DFT results

Si(001)-2x1:Cl, reaction SiCl2(g) + Cl* → SiCl3* (insertion in a surface bond) at a surface Si atom, 2.36 nm² cell / ωB97M-V//r2SCAN+rVV10 (remark: not checked against measurements) / activation barrier (from the adsorbed state): 0.53 eV / transition-state energy (relative to the separated reactants): 0.21 eV / reverse barrier: 1.72 eV / overall barrier (largest rise from any state to a later one): 0.53 eV
Si-H-terminated α-cristobalite SiO2(101) (4.9 groups/nm²), reaction SiMe3(NMe2) → SiMe3* + NMe2* (opening one of the surface's Si-O bonds; SiMe3(NMe2) = (dimethylamino)trimethylsilane), 1.63 nm² cell / optB88-vdW//r2SCAN+rVV10 (remark: r2SCAN+rVV10 missed its lab check on barriers) / activation barrier (from the adsorbed state): 1.81 eV / transition-state energy (relative to the separated reactants): 1.23 eV
β-Si3N4(0001) with 6.0 OH and 6.0 NH per nm², reaction O-H* + Ru(EtCp)(NC4H4) → O-Ru(EtCp)* + pyrrole (Ru(EtCp)(NC4H4) = (ethylcyclopentadienyl)(pyrrolyl)ruthenium), 1.50 nm² cell / r2SCAN+rVV10 (remark: this method missed its lab check on barriers; the slab has a lower form) / activation barrier (from the adsorbed state): 1.16 eV / transition-state energy (relative to the separated reactants): 0.10 eV
Si0.5Ge0.5(100)-(2×1), with one F on each dimer atom, etch step (*Ge)2(*GeF)SiF + H(g) → (*Ge)2SiHF + *GeF• (H• breaking the Si-Ge dimer bond, from the Si side), at a site where one Si atom starts bonded to F at 1.59, Ge at 2.38, Ge at 2.39, Ge at 2.46 Å, 1.22 nm² cell / r2SCAN+rVV10 (remark: this method missed its lab check on barriers; no saddle was found; one random arrangement of the alloy; semilocal DFT tends to lower or remove radicals' barriers) / activation barrier (from the start of the path): 0.00 eV
clean (001)-oriented slab of monoclinic HfO2, etch step PF3(g) → F (on 2 Hf) + PF2 (on 1 Hf and 1 O) (PF3 breaking its P-F bond), 1.06 nm² cell / HSE06-D3(BJ)//r2SCAN+rVV10 (remark: not checked against measurements; the surface is metastable, as it has a lower form) / activation barrier (from the adsorbed state): 0.05 eV / transition-state energy (relative to the separated reactants): -0.71 eV / reverse barrier: 2.51 eV / overall barrier (largest rise from any state to a later one): 0.05 eV